ScAuZn4 (P6/mmm) / DFT (r2SCAN) / bulk resistivity times mean free path along the axis where the product is largest 21.1 ×10⁻¹⁶ Ω m²
LaFe5P3 (Cmcm) / DFT (r2SCAN) / bulk resistivity times mean free path along the axis where the product is largest 45.5 ×10⁻¹⁶ Ω m² / spin polarization of the current 39 %
HfZrTiPd4As4 (Pm) / DFT (r2SCAN) / bulk resistivity times mean free path along the axis where the product is largest 337 ×10⁻¹⁶ Ω m²
ScZr2Ge2 (P4/mbm) / DFT (r2SCAN) / bulk resistivity times mean free path along the axis where the product is largest 31.0 ×10⁻¹⁶ Ω m² / spin polarization of the current 40 %